First-principles data

* m-ZrO2, C-on-O substitution neighboring a La-on-Zr substitution (CO–LaZr), charge +3, on the O site with 3 Zr at 2.05 to 2.16 Å, atom: C with 2 O at 1.31 to 1.32 Å and 2 Zr at 2.47 to 2.62 Å, part of the defect: r²SCAN net Bader charge on C in the ground state 1.11 e
* hydroxylated α-Al2O3(1-102), with 4.1 terminal OH and 4.1 bridging OH per nm², C atom (bonded to 3 H and C; 3.3 Å above the adsorbate-free surface's top heavy atom) of intact adsorbed acetylacetone (enol), coverage 0.82 per nm²: r2SCAN on r2SCAN+rVV10 geometries (remark: at best metastable, as a reacted form is lower) net Bader charge of the carbon atom in the ground state 0.02 e, Bader charge of C with the core hole (hole charge included) -1.10 e, Bader electron gain ΔN of the adsorbate in response to core ionization (overestimates the transferred charge) 0.09
* clean Cu(111), C atom (bonded to H, C and Co, and to 3 Cu of the surface) of intact adsorbed dicobalt hexacarbonyl tert-butylacetylene, adsorption density 0.67 nm⁻²: r2SCAN on r2SCAN+rVV10 geometries (remark: partly dissociated, with a bond stretched by over 18%) net Bader charge of the carbon atom in the ground state -0.48 e, Bader charge of C with the core hole (hole charge included) -1.21 e, Bader electron gain ΔN of the adsorbate in response to core ionization (overestimates the transferred charge) 0.92